DFT results

r2SCAN ΔSCF gives low-density a-InGaZnO4 (ρ = 4.75 g/cm³) (defect-free, quenched sample 3) (remark: such values missed their lab check; a learned potential made the glass) an offset of the average oxygen 1s minus indium 3d binding-energy difference from the crystalline In2O3 value of 0.16 eV, a shift of the average ΔBE (O 1s − Ga 2p) from its value in crystalline β-Ga2O3 of -0.29 eV and an offset of the average oxygen 1s minus zinc 2p binding-energy difference from the crystalline ZnO value of -0.39 eV.